Calculated properties

SnS, sheet by r2SCAN (remark: doubtful: it relaxed to a cell whose proportions differ from the given one's by over 8%) → computed minimum direct band gap 2.057 eV